First-principles data

We ran r2SCAN+rVV10 on the removal of one surface atom as HfF4(g) on hydroxylated (-111) surface of monoclinic HfO₂ (2.3 μ1-OH and 2.3 bridging OH per nm²) with 3.1 HF per nm² adsorbed (1.31 nm² cell) (remark: not checked against measurements; an upper bound) and found that its lowest removal energy found among the sites, with any ligands supplied by the surface is 8.03 eV.

When the removal of one surface atom as SiF(g) on Si(100)-(2×1), with one H on each dimer atom, after replacing 3.4 H per nm² by F (1.18 nm² cell) is calculated with RPBE//r2SCAN+rVV10 (remark: not checked against measurements; an upper bound), the lowest removal energy found among the sites, with any ligands supplied by the surface is 5.31 eV.